Simulation summary

A neutral ruthenium vacancy in MoN2Ru (space group P63/mmc, #194) (32-atom supercell) was studied in PBEsol, where its density of states within about 0.4 eV of the Fermi level equals 0.620 states/eV per atom. A neutral interstitial oxygen atom in Al2Pd3 (space group I4/mmm, #139) (Al-rich limit, 25-atom supercell) was studied in MACE-MPA-0 (machine-learned potential), where its formation energy equals -0.99 eV. Within PBEsol, cobalt(001) surface (space group Fm-3m, #225) (6.9 Å thin film) is found to have a work function of 4.76 eV. In experiments on Co (fcc, Fm-3m), the work function is 5 eV. Within PBEsol, GaInN2(11-20) surface (space group P3m1, #156) (6.7 Å thin film) is found to have an ionization energy of 5.54 eV.